Simulation summary

tetragonal GeTi2 in I4/mcm, (001) surface; r2SCAN; work function: 4.37 eV
rhombohedral Ag6F12Mn in R-3, (21-31) surface; r2SCAN; work function: 6.53 eV
CGaTi2 MAX phase in P63/mmc, (10-10) surface; r2SCAN; work function: 3.95 eV
monoclinic PPd5 in C2/m, (111) surface; r2SCAN; work function: 4.69 eV
Ta in Im-3m, (211) surface; r2SCAN; work function: 3.94 eV [experimental value: work function = 4.352 eV (bcc, single crystal, (211) face)]
cubic La3Tl in Pm-3m, (110) surface; r2SCAN; work function: 2.80 eV
monoclinic TiV5 in C2/m, (310) surface; r2SCAN; work function: 4.66 eV
TmMn4Si2 in Cmmm, (041) surface; r2SCAN; work function: 3.92 eV